Simulation summary

vdW-DF3-opt1 run on tetragonal Cd₂OS (space group I4̄2d), (110) facet, 3.9 Å slab (remark: doubtful: it includes the strain energy of another functional's geometry) finished: surface energy γ = 0.53 J m⁻²